Simulation summary

Within DFT-r2SCAN, Zr2Si (Pnma) (+2.4% biaxial strain in the (001) plane, other dimensions held) is found to have a DOS near E_F (about ±0.4 eV) of 0.852 states/eV per atom, an energy difference ΔE with respect to the unstrained lattice of 17.28 meV atom⁻¹ and a ⟨σ_∥⟩ (tension positive) of 5.664 GPa.
Within GFN1-xTB (tight binding), ZrNb3Se8 (R-3m) (-2.4% equibiaxial strain in (0001)) (remark: doubtful: it relaxed to a cell whose proportions differ from the given one's by over 8%) is found to have a DOS near E_F (about ±0.4 eV) of 1.010 states/eV per atom, an energy difference ΔE with respect to the unstrained lattice of 3.809 meV atom⁻¹ and a ⟨σ_∥⟩ (tension positive) of -1.600 GPa.
Au3NiSn3 (R-3) was studied in DFT-r2SCAN, where its DOS near E_F (about ±0.4 eV) equals 0.438 states/eV per atom.
Within AM05, Cs3KO8 (C2) is found to have a DOS near E_F (about ±0.4 eV) of 1.268 states/eV per atom.
Within DFT-r2SCAN, TaNbWMo (P4mm) is found to have a DOS near E_F (about ±0.4 eV) of 0.725 states/eV per atom.
Ti5Al4 (P63/mcm) was studied in DFT-PBEsol, where its DOS near E_F (about ±0.4 eV) equals 0.886 states/eV per atom.
Within AM05, Ba3ScMn2O9 (P-3m1) is found to have a DOS near E_F (about ±0.4 eV) of 0.536 states/eV per atom and a highest spin magnetic moment among all atomic sites of 2.145 μB.
TaIrGe (P-43m) was studied in PBEsol+SOC, where its DOS near E_F (about ±0.4 eV) equals 0.461 states/eV per atom.
Re3Pt12Cu (P4/mmm) (applied [001]–[100] shear of +3%) was studied in DFT-PBEsol, where its DOS near E_F (about ±0.4 eV) equals 1.141 states/eV per atom, its energy difference ΔE with respect to the unstrained lattice equals 5.678 meV atom⁻¹ and its shearing stress equals 4.147 GPa.
Within DFT-r2SCAN, Tl2BiO5 (C2/c) is found to have a DOS near E_F (about ±0.4 eV) of 0.191 states/eV per atom.
Within DFT-PBEsol, Cr4AlGa (P4/nmm) is found to have a DOS near E_F (about ±0.4 eV) of 0.775 states/eV per atom, a G_VRH of 105.7 GPa, an aggregate Young's modulus Y (VRH) of 270.6 GPa, a C11 of 361.1 GPa, a C12 of 138.7 GPa and a C13 of 138.7 GPa.
Within DFT-PBEsol, PrAg7O12 (Im-3) (+0.75% uniaxial strain along [110]) is found to have a DOS near E_F (about ±0.4 eV) of 0.345 states/eV per atom, an energy difference ΔE with respect to the unstrained lattice of 0.238 meV atom⁻¹ and a uniaxial stress (tension positive) of 0.942 GPa.